When the reaction MoOF4 → MoOF3* + F* (opening one of the surface's Si-Si bonds) on Si(100)-(2×1), with one H on each dimer atom (1.18 nm² cell) is calculated with optB88-vdW//r²SCAN+rVV10 (remark: r2SCAN+rVV10 missed its lab check on barriers; a lower path may exist; a spin crossing wasn't calculated; a structure isn't fully relaxed; an electron probably moves on adsorption), the barrier height measured from the adsorbed state is 1.22 eV. When the reaction O-H* + SiMe3(NHSiMe3) → O-SiMe3* + SiMe3(NH2) (first ligand exchange) on non-crystalline SiO2 with 4.1 surface OH per nm² (A = 1.45 nm² per surface cell) is calculated with rev-vdW-DF2//r²SCAN+rVV10 (remark: r2SCAN+rVV10 missed its lab check on barriers; one patch of a glass that a learned potential made), the E_a from an intermediate is 0.64 eV, the relative energy of the transition state (zero = separated reactants) is -0.57 eV, the reverse barrier from the adsorbed products is 0.77 eV and the overall energy barrier including desorption (largest rise from any state to a later one) is 0.64 eV. When the reaction I* + H* → HI(g) (recombinative desorption) at the two atoms of one dimer (Ge-I and Ge-H) on otherwise H-covered Si(001) with a (2×1) reconstruction (A = 2.36 nm² per surface cell) is calculated with RPBE//r²SCAN+rVV10 (remark: r2SCAN+rVV10 missed its lab check on barriers; a lower path may exist; a spin crossing wasn't calculated), the forward activation energy is 2.16 eV, the reverse barrier from an intermediate is 0.33 eV and the overall energy barrier including desorption (largest rise from any state to a later one) is 2.16 eV. We ran HSE06-D3(BJ)//r²SCAN+rVV10 on the reaction pyrrole → NC4H4* + H* (by N-H scission, opening one of the surface's Si-N bonds) on NH2/NH-terminated amorphous Si3N4 (4.3 NH2/nm², 4.3 NH/nm²) (A = 1.16 nm² per cell) (remark: r2SCAN+rVV10 missed its lab check on barriers; a lower path may exist; its edge-sharing tetrahedra may be unusually reactive; one patch of a glass that a learned potential made; the slab has a lower form) and found that its barrier height measured from the adsorbed state is 1.56 eV and its ΔE_TS (vs. separated reactants) is 0.70 eV. We ran rev-vdW-DF2//r²SCAN+rVV10 on the reaction Ru(tmm)(CO)3 → Ru(tmm)(CO)2* + CO* (Ru(tmm)(CO)3 = tricarbonyl(trimethylenemethane)ruthenium) at a full inhibitor layer of 3-hexyne (bound by hexyne → C6H9* + ½ H2; 2.8 per nm²) on bare TiN(100) (1.78 nm² cell) (remark: not checked against measurements; from a constrained structure, not a true saddle; its electronic state is in doubt) and found that its barrier height measured from the adsorbed state is 1.82 eV. When the reaction PH3(g) → PH2* + H* (dissociative adsorption) at two neighbouring atoms of a step's edge (bare Si and bare Si) on stepped (000-1) surface of 4H-SiC (bilayer step height), all other surface sites capped by H (A = 2.62 nm² per surface cell) is calculated with HSE06-D3(BJ)//r²SCAN+rVV10 (remark: r2SCAN+rVV10 missed its lab check on barriers; a barrierless path may exist; a spin crossing wasn't calculated), the ΔE‡ (from the adsorbed state) is 0.22 eV and the reverse barrier height E_b,rev is 2.76 eV. When the reaction SiMe2(NMe2)2 → SiMe2(NMe2)* + NMe2* (SiMe2(NMe2)2 = bis(dimethylamino)dimethylsilane) on amorphous Ta2O5 with 4.7 OH per nm² (1.27 nm² cell) is calculated with r²SCAN+rVV10 (remark: this method missed its lab check on barriers; one patch of a glass that a learned potential made; the slab has a lower form), the barrier height measured from the adsorbed state is 0.94 eV and the ΔE_TS (vs. separated reactants) is -0.47 eV. When the reaction C5HF6O2* + H2 → Hhfac + H* at a full inhibitor layer of hexafluoroacetylacetone (enol) (bound by Hhfac → C5HO2F6* + ½ H2; 2.5 per nm²) on bare Ru(0001) surface (A = 1.57 nm² per cell) is calculated with rev-vdW-DF2//r²SCAN+rVV10 (remark: r2SCAN+rVV10 missed its lab check on layers' densities and losses; the adsorbed molecule has a nearly broken bond), the barrier height measured from the adsorbed state is 0.47 eV. We ran rev-vdW-DF2//r²SCAN+rVV10 on the reaction C6H6N* + H2O → aniline + OH* at a full inhibitor layer of aniline (bound by aniline → C6H6N* + ½ H2; 2.6 per nm²) on bare Mo(110) surface (A = 1.54 nm² per cell) (remark: r2SCAN+rVV10 missed its lab check on layers' densities and losses) and found that its barrier height measured from the adsorbed state is 1.31 eV, its ΔE_TS (vs. separated reactants) is 1.06 eV, its adsorbed-product state energy with respect to the isolated reactants is 0.57 eV, its ΔE_rxn (separated reactants → separated products) is 1.86 eV, its reaction energy from the separated reactants to the separated products, with the surface annealed is 1.27 eV and its gaseous product desorption energy is 1.29 eV. We ran HSE06-D3(BJ)//r²SCAN+rVV10 on the reaction PCl3 → PCl2* + Cl* on bare Ge(100), with buckled dimers (p(2×2)) (1.28 nm² cell) (remark: r2SCAN+rVV10 missed its lab check on barriers; a lower path may exist) and found that its barrier height measured from the adsorbed state is 0.42 eV and its ΔE_TS (vs. separated reactants) is -0.67 eV. When the etch step (*NH)(*O)SiF2 + HF(g) + H2O(g) → (*O)SiF3···*NH2 + H2O(g) (HF adding across the Si-N back bond, with H2O as the proton's relay; once the site has reacted with 1 HF) on a-Si2N2O with coverages of 1.7 nm⁻² for NH2, 3.4 nm⁻² for OH and 3.4 nm⁻² for NH (site: Si, initial bonds (Å): F 1.58, F 1.60, O 1.62, N 1.68, cell area (nm²): 1.18) is calculated with r²SCAN+rVV10 (remark: this method missed its lab check on barriers; a lower path may exist; its edge-sharing tetrahedra may be unusually reactive; one patch of a glass that a learned potential made; one site of one small amorphous model; the surface is metastable, as it has a lower form), the barrier height ΔE‡ above the adsorbed pre-reaction complex is 1.25 eV and the transition state energy E_TS referenced to the free reactants is -0.09 eV. When the etch step CH2F2(g) → CH2F (on 1 O) + F (on 1 Al) (CH2F2 breaking its C-F bond) on pristine α-Al2O3(0001) (simulation cell of 1.37 nm²) is calculated with RPBE//r²SCAN+rVV10 (remark: not checked against measurements), the barrier height ΔE‡ above the adsorbed pre-reaction complex is 0.82 eV, the transition state energy E_TS referenced to the free reactants is 0.51 eV and the back-reaction barrier is 1.74 eV. When the reaction O-H* + MoO2Cl2 → O-MoO2Cl* + HCl (first ligand exchange) on hydroxylated monoclinic-phase HfO2 (-111), OH site density 2.3 per nm² terminal plus 2.3 per nm² bridging (A = 1.31 nm² per surface cell) is calculated with rev-vdW-DF2//r²SCAN+rVV10 (remark: r2SCAN+rVV10 missed its lab check on barriers; the saddle covers only part of the step), the ΔE‡ (from the adsorbed state) is 0.60 eV, the relative energy of the transition state (zero = separated reactants) is -1.22 eV, the reverse barrier from an intermediate is 0.61 eV and the overall energy barrier including desorption (largest rise from any state to a later one) is 0.70 eV. We ran r²SCAN+rVV10 on the reaction O-H* + Mo(NMe2)4 → O-Mo(NMe2)3* + HNMe2 (Mo(NMe2)4 = tetrakis(dimethylamido)molybdenum) on OH-covered Cu2O(100) (5.6 bridging OH per nm²), a model for native Cu oxide (A = 1.43 nm² per cell) (remark: this method missed its lab check on barriers) and found that its barrier height measured from the adsorbed state is 0.33 eV and its ΔE_TS (vs. separated reactants) is -0.79 eV. We ran r²SCAN+rVV10 on the reaction O-H* + HfCl4 → O-HfCl3* + HCl (first ligand exchange) on hydroxylated β-Ga2O3(010) with a terminal-OH coverage of 5.8 per nm² and a bridging-OH coverage of 5.8 per nm² (A = 1.37 nm² per surface cell) (remark: this method missed its lab check on barriers; a higher saddle may lie on the way) and found that its ΔE‡ (from the adsorbed state) is 1.60 eV, its relative energy of the transition state (zero = separated reactants) is -0.97 eV, its reverse barrier from the adsorbed products is 0.01 eV and its overall energy barrier including desorption (largest rise from any state to a later one) is 1.81 eV. When the etch step *CuBr + *Br → CuBr2(g) (the Cu is an adatom, and takes Br from the terrace) on Cu(100) with its terrace covered by 1.0 Br per nm² (surface area of 1.01 nm² per cell) is calculated with rev-vdW-DF2//r²SCAN+rVV10 (remark: not checked against measurements; a higher saddle may lie on the way), the barrier height is 0.15 eV and the reverse barrier from the adsorbed products is 0.06 eV.